According to TASK, Cd5ZnS4Se2 (P3m1) has a calculated smallest direct gap of 2.135 eV.
According to r2SCAN meta-GGA, Ba2V2O7 (C2/m) has a volume of 18.3 Å³/atom.
According to TPSS, AsGa2Al2N5 (R3m) has a density of states within about 0.2 eV of the Fermi level of 0.483 states/eV per atom.
At the DFT-LDA level, AlSiTe3 (P-31m) shows an energy of formation of -0.27 eV/atom.
At the r2SCAN meta-GGA level, MgCd2HgS4 (I-42m) shows a mean electron mass of 0.18 m_e.
According to DFT (PBEsol), CdTlP3O6 (R3) has a bulk modulus of 39 GPa.
According to HSE06 hybrid DFT, Cd2HgZnSe4 (Cm) (+1.6% biaxial strain in the (001) plane, other dimensions held) has a calculated band gap of 1.02 eV.
According to PET-OMat-S (machine-learned potential), Mg2BeHgZn2Te6 (C2) (+6.75% shear strain between [100] and [010]) has an energy relative to the unstrained cell of 10.18 meV/atom and a shear stress of 1.548 GPa.
At the DFT (PBEsol) level, ordered ZnS0.5Te0.5 (R3m) shows a lowest optical phonon at the zone centre (negative if imaginary) of 51.49 cm⁻¹, a mean lattice thermal conductivity at 300 K of 9.926 W/(m K), a lattice thermal conductivity across the c axis at 300 K of 10.30 W/(m K), a lattice thermal conductivity along the c axis at 300 K of 9.180 W/(m K) and a mean lattice thermal conductivity at 300 K with a single isotope of each element of 10.35 W/(m K).
At the r2SCAN+SOC level, Ga2B4As3Sb3 (P3m1) shows an energy of formation of 0.08 eV/atom.
According to PBEsol+DMFT, Heusler MnFe2Si has a largest lasting moment of a d shell in the paramagnet of 2.662 μB and a largest instantaneous moment of a d shell of 3.007 μB.
According to HSE06 hybrid DFT, Ga6NP4As (R3) has a volume of 18.9 Å³/atom.